Relaxed structures from a DFT study of an As vacancy near the interface of Al2O3 on In-terminated InAs(001)

They can include metastable forms and reference structures, such as a clean host or a free molecule. Learned potentials proposed many of the starting structures, and made any amorphous part.

A periodic cell (Al124As79H4In96O208, charge +3), relaxed in HSE06:
511
Lattice="12.2171 12.2171 0 -12.2171 12.2171 0 -0.1269 -0.2775 28.9809" pbc="T T T"
In 3.305 5.475 0.019
O -2.067 10.017 0.022
In 3.309 17.695 0.022
O -2.05 22.252 0.022
In -9.497 12.426 0.304
In 2.702 12.417 0.329
In -5.903 8.78 0.5
In 6.324 8.76 0.522
In -0.276 9.01 0.52
In -0.26 21.254 0.532
In -3.289 6.152 0.568
In -2.949 11.829 0.623
In -6.053 15.26 0.617
In 6.155 15.264 0.628
In -3.263 18.373 0.599
In 9.269 11.827 0.665
As 1.402 4.215 1.446
As 1.403 16.44 1.455
As 4.452 19.571 1.649
As 4.455 7.338 1.662
As 1.456 10.59 1.773
As 1.464 22.839 1.776
As -1.485 13.579 1.887
As 10.742 13.592 1.888
As -7.812 13.74 1.86
As 4.403 13.731 1.871
As -4.803 10.631 1.987
As 7.419 10.615 2.014
As -1.607 7.422 2.098
As -1.591 19.665 2.119
As -4.685 16.826 2.155
As 7.528 16.831 2.156
In 0.065 5.809 3.234
In 2.993 8.98 3.206
In 0.075 18.043 3.242
In 2.99 21.209 3.197
In 2.848 3.023 3.34
In 2.854 15.245 3.339
In -3.186 9.058 3.408
In 0.013 12.076 3.427
In -6.329 12.171 3.42
In 5.899 12.17 3.433
In -3.072 15.159 3.361
In 9.141 15.159 3.358
In 0.015 24.313 3.438
In 5.887 6.062 3.517
In 9.042 9.063 3.455
In 5.881 18.291 3.502
As 1.488 7.452 4.793
As 1.485 19.694 4.798
As -1.527 4.43 4.876
As -7.797 10.529 4.857
As 4.446 10.503 4.862
As -1.609 10.577 4.901
As 10.614 10.608 4.927
As -4.682 13.652 4.869
As 1.464 13.654 4.939
As 7.544 13.652 4.876
As -1.523 16.654 4.88
As 1.455 1.455 4.956
As 4.374 4.473 4.959
As -4.729 7.574 4.952
As 7.485 7.563 4.981
As 4.381 16.698 4.95
In -3.147 5.963 6.322
In -0.092 8.958 6.328
In -3.134 18.183 6.346
In -0.065 21.223 6.35
In -6.248 9.087 6.441
In -9.268 12.076 6.411
In -3.181 12.091 6.386
In 2.984 12.074 6.387
In 9.045 12.12 6.433
In -6.23 15.158 6.396
In 6.007 15.179 6.391
In -0.118 2.922 6.477
In 2.92 6.031 6.493
In 5.981 9.082 6.494
In -0.089 15.143 6.452
In 2.922 18.257 6.473
As -1.645 7.464 7.896
As 1.453 10.504 7.86
As -7.744 13.615 7.942
As -1.666 13.621 7.936
As 4.515 13.599 7.921
As -4.691 16.687 7.92
As 7.523 16.722 7.916
As -1.644 19.732 7.891
As 1.409 22.786 7.935
As 1.373 4.49 7.997
As 4.488 7.517 8.029
As -4.722 10.613 7.964
As 7.523 10.607 7.997
As 10.521 13.67 7.992
As 1.407 16.683 7.989
As 4.476 19.769 7.983
In -0.089 12.045 9.304
In 2.914 2.924 9.436
In -3.25 8.946 9.37
In 12.058 12.094 9.429
In -3.209 15.135 9.436
In 3 15.143 9.419
In -0.156 18.227 9.441
In -0.208 5.951 9.521
In 9.052 9.018 9.455
In -9.233 9.114 9.477
In 2.957 9.081 9.496
In -6.267 12.097 9.504
In 6.021 12.144 9.533
In 8.996 15.224 9.506
In -6.185 18.178 9.522
In 5.985 18.202 9.478
As -1.558 10.425 10.794
As 1.39 7.504 10.938
As 1.453 13.52 10.913
As 1.429 19.751 10.892
As 1.303 1.483 10.964
As -4.783 7.558 11.03
As 4.485 10.602 11.038
As 10.552 10.579 10.962
As -7.748 16.594 10.997
As 4.483 16.634 11.017
As -1.728 16.678 11.017
As -4.622 19.676 11.049
As -1.765 4.514 11.147
As -7.788 10.658 11.112
As -4.755 13.663 11.069
As 7.487 13.734 11.072
In -2.911 12.161 12.085
In 0.179 15.375 12.172
In 2.921 5.972 12.414
In 2.924 18.231 12.409
In -0.041 21.3 12.394
In -0.112 8.984 12.479
In 6.041 9.022 12.505
In -9.441 12.206 12.514
In 9.058 12.154 12.47
In -0.232 2.905 12.596
In -6.257 9.096 12.625
In 3.006 12.166 12.578
In -3.33 6.074 12.656
In -6.284 15.183 12.684
In 5.957 15.189 12.694
In -3.104 18.231 12.698
H -5.075 10.005 13.646
As 4.426 7.475 13.902
As 7.502 10.674 13.945
As 1.285 4.582 13.995
As 1.462 10.527 13.96
As 1.506 16.605 14.014
As -1.353 19.724 13.973
As 4.281 19.787 13.998
As 1.164 23.011 14.01
As -1.78 7.738 14.068
As 10.545 13.536 14.187
As -8.023 13.743 14.197
As -4.768 16.69 14.242
As 4.46 13.585 14.255
As 7.317 16.843 14.293
As -2.167 12.532 14.536
In 9.209 9.176 15.188
In -2.811 9.946 15.19
In -3.708 14.531 15.299
In -9.418 9.344 15.351
In 8.687 14.901 15.413
In 2.992 9.094 15.524
In 0.103 18.153 15.55
In 2.959 3.413 15.615
In -0.129 6.12 15.566
H -4.008 19.947 15.631
In 5.673 5.978 15.699
In 5.913 11.861 15.732
In 3.184 15.397 15.655
In 0.028 11.604 15.824
In 5.59 18.315 15.809
In 11.808 11.925 15.96
In -6.991 12.181 16.025
O -7.57 10.145 16.097
O 4.771 10.063 16.137
O -5.253 13.343 16.068
O 7.172 13.592 16.081
O -1.241 22.212 16.289
O -5.486 7.914 16.444
O -0.986 9.847 16.355
O 3.94 5.032 16.562
O -1.542 5.252 16.644
O 3.99 17.084 16.578
O -1.167 17.366 16.841
O 1.581 18.888 16.932
O 1.341 6.73 17.011
O 6.39 7.491 16.972
O 3.78 7.692 17.091
Al -6.93 8.779 17.065
O -3.833 10.018 17.105
Al 5.183 8.735 17.233
O -10.865 12.208 17.189
O 8.292 9.779 17.28
O 1.268 12.307 17.311
O -3.388 14.764 17.313
O 4.343 19.538 17.28
O 2.317 2.592 17.417
O 2.313 14.812 17.447
O 9.091 14.939 17.436
O 1.818 21.708 17.355
O -2.591 7.815 17.537
O 1.769 9.63 17.505
O -0.727 1.358 17.645
Al 7.969 8.033 17.593
Al -4.295 8.348 17.64
O -2.453 19.929 17.561
Al -2.599 6.011 17.731
Al 2.992 6.124 17.672
O -0.81 13.864 17.674
O -3.995 17.501 17.721
Al -2.368 18.149 17.729
Al 3.154 18.241 17.729
Al -5.064 13.531 17.832
Al 7.221 13.504 17.833
Al -1.465 21.392 17.833
O -4.185 5.28 17.918
Al -1.419 9.148 17.885
Al 0.975 1.527 18.019
O 6.026 12.212 17.967
Al 0.859 13.889 18.037
O -6.441 12.397 18.094
Al 1.355 20.197 18.086
Al 1.341 8.083 18.155
Al -10.342 10.987 18.324
Al 1.912 11.121 18.435
O 8.684 12.657 18.413
O -6.36 9.618 18.49
Al 8.669 10.924 18.539
Al -3.479 10.976 18.542
O -3.66 12.662 18.501
Al -4.02 15.948 18.465
Al -3.967 3.715 18.615
O 5.73 9.571 18.634
Al -2.273 13.914 18.614
Al 10.048 13.919 18.638
O -5.539 15.024 18.692
O -1.75 10.649 18.786
O 10.421 10.609 18.815
O 6.769 14.941 18.79
O -8.794 11.188 18.935
O -0.174 20.655 18.874
O 2.576 4.826 19.004
O -0.211 8.422 18.961
Al 5.13 11.173 19.046
O 3.467 11.436 18.986
Al 2.845 3.08 19.07
Al -7.12 11.122 19.061
Al 2.838 15.284 19.096
O 2.606 17.033 19.063
O 2.496 7.323 19.248
O -4.735 7.689 19.213
O 2.543 19.558 19.195
O 7.621 7.656 19.341
O -2.203 5.902 19.437
O -6.684 17.343 19.415
O 5.476 17.29 19.464
O -2.211 18.125 19.474
O 1.601 1.929 19.68
O 1.469 14.32 19.706
O -3.052 15.173 19.746
Al -5.836 6.448 19.849
O -11.413 11.421 19.791
O -2.956 2.965 19.886
O -0.435 3.467 19.887
Al 6.387 6.485 19.918
O -4.11 10.092 19.872
O 0.822 11.468 19.893
O 8.039 10.214 19.974
Al -6.435 15.759 20.043
Al 11.238 11.439 20.13
O 4.215 14.786 20.119
O -7.996 14.851 20.111
Al 5.776 15.707 20.068
Al -5.631 9.095 20.193
Al 6.591 9.13 20.232
Al -0.974 11.472 20.153
O -1.582 13.107 20.211
O 10.676 13.1 20.231
O 0.238 6.189 20.348
O -6.928 7.789 20.336
O -0.707 15.66 20.25
O 0.25 18.421 20.32
Al -1.042 4.969 20.374
O 5.288 7.793 20.363
Al 1.894 5.583 20.482
Al 3.576 7.846 20.546
Al -1.085 17.287 20.508
Al 1.899 17.8 20.514
Al 3.581 20.074 20.514
Al -0.565 7.785 20.62
Al -0.564 20.045 20.559
O -6.627 10.669 20.757
O 5.581 10.718 20.803
Al -3.173 18.89 20.782
Al -3.088 6.529 20.868
O -2.302 20.411 20.924
O -2.318 8.101 20.986
Al 0.596 2.714 21.087
O -4.723 6.059 21.204
O -9.212 9.353 21.235
Al -2.114 14.556 21.218
Al 0.583 14.959 21.221
Al -2.198 2.197 21.305
O 2.999 9.35 21.25
Al -10.569 12.099 21.283
O -4.742 18.295 21.261
Al -3.268 9.695 21.416
Al 8.95 9.74 21.441
Al 1.636 12.072 21.407
O 3.069 6.454 21.494
O -1.578 10.486 21.506
O 10.628 10.54 21.525
O -8.815 12.216 21.545
O 3.062 18.703 21.489
O 1.597 4.16 21.605
O 3.384 12.203 21.642
O -6.244 13.273 21.61
O 5.966 13.259 21.648
Al -7.963 13.818 21.635
O -5.496 15.795 21.552
O 6.717 15.774 21.578
Al 4.244 13.792 21.669
O 1.578 16.415 21.662
O -2.006 5.433 21.811
O -4.84 8.798 21.925
Al -8.09 10.565 21.943
O -2.068 17.829 21.862
O 0.308 8.249 22.018
O 7.384 8.796 21.959
Al 4.133 10.554 21.97
O 0.299 20.49 21.975
O 1.04 1.282 22.094
Al -5.586 11.731 22.244
O 1.053 13.504 22.163
O -3.901 11.187 22.261
Al 6.616 11.699 22.269
O -3.376 13.936 22.348
O -0.877 2.734 22.364
O 8.309 11.174 22.362
O 0.896 23.12 22.366
Al 1.703 9.285 22.536
O 0.889 10.867 22.45
O 8.801 13.905 22.453
O -0.893 14.917 22.532
Al 1.689 21.528 22.488
Al -5.106 14.38 22.558
Al 7.065 14.359 22.613
Al -5.146 5.155 22.69
Al -5.133 17.373 22.718
Al 4.014 6.377 22.964
O -8.303 14.858 22.952
O 3.925 14.861 22.963
O -6.941 17.371 22.968
O 5.267 17.381 22.964
Al 4.007 18.616 22.957
O -7.395 7.909 23.116
O 4.826 7.89 23.123
Al -0.75 10.712 23.08
Al -0.724 22.987 23.066
O -6.807 10.906 23.164
O 5.405 10.875 23.208
Al 1.417 4.559 23.36
Al 6.531 8.148 23.403
Al -5.69 8.158 23.372
Al -3.188 12.408 23.409
Al 1.406 16.813 23.423
Al 0.011 1.565 23.547
O -3.708 4.448 23.486
O 0.065 5.626 23.507
O -1.314 12.368 23.497
Al 8.998 12.387 23.507
O 10.894 12.421 23.498
O -3.691 16.659 23.494
O 0.048 17.879 23.517
Al -1.852 5.191 23.611
O 3.056 10.343 23.617
O -9.161 10.386 23.584
Al -0.005 13.759 23.613
Al -1.882 17.48 23.632
O -5.018 12.804 23.744
Al 0.031 7.476 23.831
O 7.155 12.782 23.802
Al 0.024 19.736 23.821
O 1.8 20.457 23.849
O 1.81 8.199 23.883
Al -7.377 15.934 23.906
Al 4.833 15.949 23.915
O 2.804 5.53 24.029
O -5.003 6.626 23.956
O 2.81 17.789 24.045
O -5.003 18.835 24.004
O -5.77 15.111 24.142
O 0.988 3.089 24.232
O -0.684 9.364 24.199
O 6.438 15.116 24.177
O -0.653 21.637 24.183
O -1.801 6.865 24.289
O 1.036 15.332 24.29
O -1.796 19.148 24.317
Al -7.912 11.31 24.431
Al 4.294 11.283 24.466
O -3.267 11.33 24.914
O -5.633 9.079 24.956
O 6.581 9.068 24.994
O 8.952 11.33 24.989
O -7.661 12.901 25.022
Al -3.895 3.625 25.053
Al -9.523 9.189 25.065
Al 2.699 9.155 25.101
O 4.519 12.878 25.059
Al -3.867 15.861 25.069
O 0.726 0.835 25.187
O -2.094 4.098 25.197
O 0.704 13.065 25.237
O -2.101 16.399 25.245
Al -5.676 13.507 25.304
Al 6.52 13.487 25.352
O 4.546 4.549 25.519
Al -4.704 10.459 25.526
O 4.533 16.757 25.526
Al 7.504 10.452 25.571
Al 3.385 5.922 25.705
O 0.349 7.521 25.71
Al 3.423 18.177 25.716
O 0.369 19.776 25.709
Al 1.327 2.419 25.828
Al -4.883 6.416 25.756
O 3.615 7.717 25.769
O 4.22 10.14 25.813
O -7.983 10.169 25.775
Al -4.863 18.635 25.801
O 3.597 19.979 25.753
Al -0.215 9.282 25.93
O -3.993 14.238 25.85
O 8.206 14.229 25.87
Al 1.331 14.651 25.877
Al -0.205 21.53 25.923
Al -1.754 6.947 26.039
O 1.456 10.126 26.043
O 1.468 22.371 26.025
O -4.927 4.635 26.134
O -4.915 16.85 26.15
Al -1.731 19.186 26.062
Al -6.991 8.444 26.174
Al 5.234 8.417 26.217
O -5.729 11.741 26.199
O 6.467 11.727 26.242
O -0.814 10.934 26.431
Al -11.489 11.783 26.423
Al 0.716 11.764 26.444
O -0.803 23.174 26.445
O -6.36 6.87 26.538
O -3.458 7.12 26.494
Al -2.499 11.203 26.524
O -3.432 19.329 26.538
O 5.9 6.871 26.618
Al 9.724 11.173 26.596
Al -8.074 13.624 26.581
Al 4.124 13.605 26.62
O -6.54 14.49 26.644
O -9.411 14.615 26.635
O 5.657 14.478 26.67
O 2.791 14.597 26.72
Al -1.28 4.003 26.751
Al -6.518 16.284 26.756
Al -1.276 16.261 26.788
Al 5.693 16.274 26.758
O -3.752 9.974 26.914
O 0.212 3.108 26.969
O -0.83 5.689 27.003
O -1.469 8.454 26.971
O 8.443 9.963 26.963
O 0.211 15.351 27.007
O -0.793 17.943 27.028
O -1.465 20.709 26.964
O 2.294 5.65 27.062
Al -7.075 11.001 27.096
Al 5.123 10.979 27.133
O 2.323 17.903 27.07
Al 0.743 6.573 27.174
Al 0.776 18.834 27.175
Al -3.482 14.041 27.575
Al 8.732 14.034 27.592
O -6.684 9.419 27.713
O -8.136 12.22 27.723
O -2.737 12.444 27.694
O 9.471 12.438 27.735
Al -3.106 8.59 27.78
O 5.518 9.403 27.753
O 4.064 12.199 27.756
Al -3.096 20.799 27.804
O -2.124 2.908 27.853
O -2.128 15.135 27.858
O -11.216 12.617 27.983
O 0.975 12.593 28.008
H -3.101 5.021 28.119
H -3.041 17.246 28.155
O -7.198 16.478 28.378
O 5.027 16.491 28.382
O 0.924 7.529 28.568
O 0.946 19.794 28.568
In -0.26 2.09 28.786
O -4.67 13.924 28.805
O 7.542 13.938 28.819
In -0.271 14.307 28.798
O -4.201 7.755 28.937
O -4.179 19.972 28.976

A periodic cell (Al124As79H4In96O208, charge +2, net moment 1 μB), relaxed in HSE06:
511
Lattice="12.2171 12.2171 0 -12.2171 12.2171 0 -0.1269 -0.2775 28.9809" pbc="T T T"
In 3.312 5.461 0.018
In 3.299 17.698 0.028
O -2.063 22.246 0.038
In -9.496 12.418 0.311
In 2.687 12.397 0.319
In -5.89 8.769 0.487
In 6.317 8.767 0.524
In -0.269 8.998 0.512
In -0.267 21.257 0.54
In -3.281 6.142 0.559
In -2.927 11.796 0.609
In -6.042 15.25 0.625
In 6.137 15.251 0.622
In -3.26 18.381 0.6
In 9.269 11.833 0.666
As 1.412 4.204 1.453
As 1.4 16.437 1.453
As 4.464 19.57 1.648
As 4.458 7.328 1.658
As 1.457 10.575 1.774
As 1.47 22.833 1.784
As -1.479 13.558 1.879
As 10.75 13.581 1.909
As -7.802 13.729 1.864
As 4.389 13.722 1.861
As -4.786 10.613 1.979
As 7.421 10.62 2.007
As -1.599 7.411 2.091
As 7.533 16.819 2.136
As -1.588 19.663 2.125
As -4.673 16.821 2.154
In 0.072 5.799 3.236
In 3.001 8.971 3.206
In 0.085 18.04 3.244
In 3.008 21.21 3.2
In 2.858 3.013 3.344
In 2.859 15.247 3.336
In -3.17 9.047 3.415
In 9.047 9.072 3.448
In 0.027 12.068 3.429
In -6.305 12.161 3.417
In 5.904 12.177 3.422
In -3.059 15.152 3.358
In 9.15 15.164 3.36
In 5.895 6.057 3.513
In 5.904 18.289 3.495
In 0.032 24.309 3.454
As 1.494 7.44 4.788
As 4.464 10.5 4.844
As 1.502 19.694 4.793
As -1.522 4.435 4.889
As -7.773 10.525 4.863
As -1.595 10.57 4.902
As 10.626 10.605 4.928
As -4.661 13.641 4.867
As 1.476 13.652 4.933
As 7.554 13.653 4.869
As -1.506 16.645 4.874
As 4.403 16.695 4.938
As 4.383 4.465 4.954
As -4.71 7.565 4.959
As 7.491 7.57 4.965
As -10.738 13.663 4.972
In -0.081 8.945 6.329
In -3.117 18.196 6.319
In -0.045 21.223 6.348
In -3.128 5.974 6.357
In -6.219 9.087 6.45
In -9.231 12.074 6.434
In -3.141 12.105 6.4
In 3.014 12.077 6.368
In 9.052 12.117 6.427
In -6.221 15.147 6.387
In 6.024 15.178 6.391
In -0.107 2.917 6.481
In 2.928 6.023 6.49
In 5.988 9.081 6.485
In -0.083 15.127 6.456
In 2.944 18.253 6.463
As 1.495 10.486 7.814
As -1.635 7.49 7.935
As 4.533 13.601 7.913
As -4.69 16.709 7.868
As 7.535 16.717 7.929
As -1.628 19.735 7.872
As 1.442 22.77 7.942
As 1.384 4.484 8
As 4.493 7.516 8.016
As -4.686 10.615 7.963
As 7.529 10.605 7.989
As -7.695 13.6 7.971
As -1.637 13.619 7.96
As 10.534 13.657 7.991
As 1.434 16.676 7.962
As 4.502 19.761 7.979
In -0.009 12.017 9.286
In 2.94 2.921 9.431
In -3.204 9.016 9.434
In 9.059 9.011 9.438
In 12.074 12.075 9.421
In 3.015 15.149 9.418
In -3.213 15.193 9.404
In -0.126 18.221 9.407
In -0.191 5.952 9.532
In -9.185 9.109 9.491
In 2.968 9.08 9.488
In -6.169 12.108 9.546
In 6.024 12.138 9.532
In 9.005 15.204 9.511
In -6.174 18.178 9.497
In 6.004 18.207 9.498
As -1.52 10.523 10.837
As 1.327 1.463 10.95
As 1.399 7.516 10.943
As 1.485 13.537 10.874
As -1.691 16.705 10.945
As 1.464 19.72 10.865
As -4.748 7.559 11.04
As 4.487 10.599 11.037
As 10.562 10.565 10.956
As -7.732 16.602 10.99
As 4.498 16.625 11.021
As -4.627 19.681 11.032
As -1.745 4.487 11.145
As -7.711 10.642 11.121
As -4.633 13.68 11.073
As 7.497 13.715 11.082
In -2.445 12.602 12.076
In -0.182 15.011 12.263
In -0.048 21.23 12.346
In 2.937 5.982 12.407
In 2.83 18.108 12.419
In -0.101 9.019 12.477
In 6.042 9.022 12.499
In 9.063 12.127 12.482
In -9.375 12.206 12.475
In -0.207 2.876 12.588
In 2.983 12.169 12.555
In -6.212 15.18 12.619
In -3.078 18.208 12.621
In -3.313 6.044 12.654
In -6.244 9.037 12.67
In 5.949 15.162 12.704
H -5.08 9.844 13.796
As 4.433 7.478 13.917
As 1.349 16.462 13.938
As 1.268 22.908 13.919
As 1.293 4.576 13.973
As 1.454 10.547 13.983
As 7.499 10.657 13.961
As -1.354 19.685 13.95
As 4.227 19.715 13.96
As -1.754 7.7 14.051
As -7.962 13.734 14.147
As 10.572 13.509 14.2
As -4.731 16.69 14.207
As 4.419 13.588 14.253
As 7.321 16.824 14.29
As -2.255 12.43 14.646
In -2.871 9.866 15.174
In -3.002 21.347 15.157
In -3.702 14.531 15.287
In -9.401 9.264 15.39
In 8.686 14.871 15.401
In 3.007 3.405 15.534
In 2.985 9.106 15.53
In 0.103 18.097 15.531
In -0.132 6.096 15.561
In 3.094 15.417 15.619
H -4.003 19.919 15.638
In 5.732 5.972 15.672
In 5.881 11.875 15.728
In -0.032 11.606 15.837
In 5.543 18.301 15.778
In -0.317 23.97 15.751
In -6.977 12.162 15.997
O -5.268 13.361 16.049
O 7.163 13.563 16.032
O -7.56 10.125 16.078
O 4.771 10.056 16.137
O -1.004 9.806 16.337
O -1.226 22.146 16.26
O 3.975 5.023 16.516
O -5.515 7.867 16.458
O 3.931 17.094 16.557
O -1.446 5.203 16.745
O -1.15 17.335 16.856
O 1.549 18.931 16.913
O 1.368 6.726 16.981
O 6.4 7.49 16.976
O 3.785 7.697 17.132
Al -6.935 8.771 17.072
O -3.858 9.939 17.129
Al 5.194 8.736 17.236
O -11.037 12.23 17.208
O 2.376 2.566 17.341
O 8.381 9.748 17.302
O 1.245 12.294 17.312
O -3.4 14.748 17.306
O 4.284 19.564 17.254
O 2.287 14.814 17.441
O 8.922 14.883 17.446
O 1.802 21.758 17.38
O -2.583 7.763 17.537
O 1.77 9.616 17.512
Al 3.013 6.113 17.607
Al 7.989 8.01 17.593
Al -4.291 8.255 17.633
O -2.44 19.894 17.559
O -0.824 13.862 17.678
O -3.997 17.485 17.686
Al -2.361 18.123 17.724
Al 3.11 18.26 17.711
O -0.756 1.706 17.771
Al -2.547 5.975 17.776
Al -5.061 13.527 17.81
Al 7.249 13.547 17.796
Al -1.516 21.405 17.834
Al 0.931 1.616 17.95
O -4.153 5.301 17.923
Al -1.435 9.123 17.866
O 6.034 12.242 17.946
Al 0.843 13.881 18.033
Al 1.339 8.065 18.143
O -6.436 12.389 18.068
Al 1.322 20.234 18.081
Al -10.408 11.049 18.35
Al 1.91 11.116 18.429
O 8.668 12.658 18.435
O -6.446 9.625 18.511
Al -3.504 10.942 18.532
Al 8.678 10.936 18.545
O -3.664 12.633 18.468
Al -4.018 15.941 18.452
O 5.772 9.597 18.612
Al -2.289 13.891 18.607
Al 8.176 15.949 18.626
Al 9.986 13.953 18.708
O -5.541 15.02 18.68
O -1.771 10.616 18.784
O 10.438 10.65 18.812
O 6.7 14.952 18.783
O 2.597 4.837 18.944
O -0.226 8.38 18.934
O -8.841 11.322 18.894
O -0.201 20.682 18.876
Al 2.932 3.104 18.962
Al -7.173 11.152 19.044
Al 5.145 11.196 19.025
O 3.474 11.425 18.961
Al 2.805 15.299 19.086
O 2.571 17.052 19.052
O -4.781 7.699 19.222
O 2.504 19.582 19.196
O 2.454 7.308 19.284
O 7.637 7.64 19.343
O -6.684 17.341 19.411
O -2.188 5.922 19.496
O 5.461 17.307 19.462
O -2.251 18.089 19.473
O 1.608 2.075 19.6
O 1.441 14.331 19.701
O -3.07 15.147 19.737
O -2.999 3.028 19.879
Al -5.873 6.466 19.888
Al 6.38 6.49 19.912
O -4.157 10.112 19.884
O -11.439 11.495 19.852
O 0.812 11.456 19.888
O 8.049 10.212 19.97
Al -6.414 15.759 20.038
Al -0.989 11.456 20.142
O 4.17 14.807 20.125
O -7.98 14.852 20.08
Al 5.732 15.715 20.068
Al -5.677 9.117 20.185
Al 6.596 9.148 20.224
Al 11.192 11.501 20.158
O -1.595 13.093 20.203
O 0.244 6.129 20.332
O 5.288 7.814 20.324
O 10.615 13.14 20.302
O -0.738 15.666 20.27
O 0.218 18.436 20.323
O -0.648 3.355 20.422
Al 1.952 5.65 20.427
O -6.969 7.805 20.36
Al -1.078 4.991 20.489
Al 3.582 7.871 20.534
Al -1.111 17.296 20.524
Al 1.869 17.814 20.51
Al 3.537 20.097 20.519
Al -0.589 7.75 20.586
Al -0.572 20.072 20.559
O -6.687 10.707 20.75
O 5.579 10.731 20.79
Al -3.198 18.909 20.759
Al -3.117 6.54 20.923
O -2.308 20.419 20.908
Al 0.833 2.767 21.038
O -2.339 8.11 20.985
O -4.754 6.066 21.229
O -9.249 9.388 21.233
O 2.994 9.367 21.232
Al -2.124 14.547 21.209
Al 0.564 14.959 21.223
O -4.757 18.296 21.258
Al -2.117 2.368 21.37
Al -3.296 9.697 21.41
Al 8.945 9.748 21.443
Al -10.657 12.142 21.374
Al 1.616 12.062 21.407
O 3.116 6.471 21.485
O -1.603 10.485 21.499
O 10.617 10.549 21.541
O 3.031 18.717 21.489
O 1.727 4.192 21.572
O 3.363 12.208 21.629
O -8.896 12.28 21.575
O -6.258 13.281 21.61
Al -7.961 13.842 21.622
O -5.494 15.793 21.552
O 6.672 15.79 21.576
O 5.928 13.283 21.666
Al 4.209 13.808 21.675
O 1.548 16.426 21.657
O -2.06 5.451 21.868
O -4.875 8.802 21.921
O 7.392 8.786 21.943
Al -8.136 10.612 21.941
O -2.093 17.852 21.87
O 0.307 8.217 21.966
Al 4.127 10.569 21.957
O 0.286 20.515 21.977
O 0.849 1.37 22.093
Al -5.605 11.735 22.241
O 1.032 13.496 22.158
O -3.926 11.181 22.265
Al 6.606 11.732 22.27
O -3.386 13.925 22.342
O 0.868 10.849 22.443
O 8.284 11.164 22.366
O 8.773 13.889 22.36
O 0.864 23.156 22.441
Al 1.68 9.265 22.5
O -0.912 14.904 22.537
Al 1.661 21.556 22.504
Al -5.109 14.38 22.563
Al 7.07 14.386 22.607
Al -5.164 5.129 22.709
Al -5.122 17.377 22.717
O -1.194 2.958 22.894
O -8.318 14.891 22.927
Al 4.047 6.4 22.961
O 3.841 14.878 22.958
O -6.92 17.379 22.979
O 5.239 17.375 22.979
Al 3.984 18.61 22.956
O -7.418 7.898 23.138
O 4.852 7.911 23.106
Al -0.771 10.686 23.071
Al -0.77 23.01 23.101
O -6.841 10.93 23.155
O 5.397 10.891 23.198
Al 1.519 4.556 23.35
O 0.147 5.582 23.426
Al -5.709 8.14 23.365
Al 6.553 8.155 23.396
Al -3.199 12.398 23.405
Al 1.389 16.812 23.423
O -3.767 4.339 23.502
O -1.327 12.348 23.494
Al 8.984 12.418 23.465
O 10.861 12.444 23.512
O -3.695 16.644 23.498
O 0.033 17.886 23.516
Al -0.119 1.685 23.642
Al -1.744 4.925 23.592
O 3.049 10.34 23.602
O -9.182 10.405 23.587
Al -0.024 13.744 23.61
Al -1.89 17.492 23.634
O -5.03 12.803 23.742
Al 0.032 7.398 23.81
O 1.813 8.179 23.838
O 7.16 12.797 23.797
Al 0.008 19.747 23.83
O -5.01 6.609 23.946
Al -7.379 15.943 23.905
Al 4.783 15.934 23.914
O 1.779 20.477 23.855
O 2.865 5.545 24.03
O 2.784 17.799 24.049
O -4.983 18.84 23.998
O -5.788 15.1 24.142
O -0.708 9.315 24.163
O 6.352 15.074 24.181
O -0.684 21.641 24.198
O 1.096 3.113 24.256
O -1.735 6.697 24.279
O 1.016 15.331 24.29
O -1.804 19.154 24.329
Al -7.928 11.319 24.439
Al 4.283 11.277 24.459
O -5.652 9.076 24.942
O -3.282 11.32 24.907
O 6.587 9.07 24.985
O 8.941 11.346 24.969
O -7.688 12.912 25.028
Al -3.899 3.621 25.104
Al 2.684 9.142 25.066
Al -9.546 9.201 25.075
O 4.493 12.872 25.057
Al -3.859 15.861 25.079
O 0.646 0.896 25.232
O 0.682 13.058 25.231
O -2.144 4.107 25.308
Al -5.683 13.507 25.301
Al 6.492 13.497 25.339
O -2.105 16.409 25.254
O 4.544 4.521 25.53
Al -4.717 10.449 25.514
O 4.488 16.74 25.533
Al 7.5 10.464 25.553
Al 3.421 5.929 25.715
Al -4.911 6.393 25.742
O 0.399 7.501 25.685
O 3.61 7.723 25.748
Al 3.41 18.183 25.72
O 0.363 19.787 25.716
O 4.218 10.131 25.801
O -7.998 10.171 25.776
O -3.996 14.234 25.847
Al -4.869 18.634 25.795
O 3.564 19.989 25.765
Al 1.334 2.451 25.868
Al -0.223 9.24 25.89
O 8.173 14.228 25.901
Al 1.314 14.642 25.872
Al -0.221 21.537 25.933
Al -1.778 6.871 26.007
O 1.444 10.112 26.006
O 1.449 22.398 26.023
O -4.971 4.623 26.146
O -4.917 16.847 26.149
Al -1.742 19.186 26.074
Al -7.012 8.441 26.158
Al 5.226 8.424 26.196
O -5.743 11.732 26.186
O 6.452 11.726 26.229
O -0.824 10.897 26.398
Al 0.7 11.739 26.424
Al -11.521 11.806 26.432
O -6.396 6.859 26.506
O -3.479 7.092 26.464
Al -2.505 11.178 26.513
O -3.446 19.331 26.542
O -0.823 23.178 26.454
O 5.871 6.86 26.578
Al 9.705 11.195 26.574
Al -8.074 13.616 26.603
Al 4.102 13.586 26.623
O -6.536 14.475 26.653
O 5.631 14.46 26.691
O -9.42 14.59 26.706
O 2.766 14.572 26.728
Al -1.301 4.01 26.834
Al -6.512 16.268 26.762
Al -1.28 16.263 26.798
Al 5.653 16.254 26.756
O -1.482 8.405 26.908
O -3.764 9.953 26.897
O 8.442 9.971 26.948
O 0.206 3.126 27.007
O -0.814 5.692 27.033
O 0.203 15.346 27.009
O -0.795 17.945 27.034
O -1.472 20.706 26.978
O 2.316 5.65 27.064
Al -7.077 10.988 27.098
Al 5.117 10.969 27.122
O 2.313 17.907 27.077
Al 0.758 6.577 27.163
Al 0.771 18.843 27.18
Al -3.482 14.024 27.571
Al 8.717 14.028 27.615
Al -3.102 8.557 27.735
O -6.684 9.404 27.702
O 5.519 9.394 27.742
O -8.129 12.206 27.736
O -2.737 12.425 27.68
O 9.465 12.437 27.738
O 4.05 12.177 27.754
Al -3.105 20.812 27.807
O -2.13 2.888 27.917
O -2.135 15.124 27.855
O -11.229 12.607 28.005
O 0.957 12.562 27.994
H -3.077 5.032 28.097
H -3.03 17.251 28.158
O -7.184 16.471 28.384
O 5.008 16.486 28.387
O 0.943 7.547 28.549
O 0.944 19.805 28.571
In -0.253 2.076 28.815
O -4.669 13.91 28.801
O 7.534 13.91 28.847
In -0.274 14.288 28.79
O -4.193 7.739 28.911
O -2.175 9.718 28.948
O -4.19 19.972 28.971
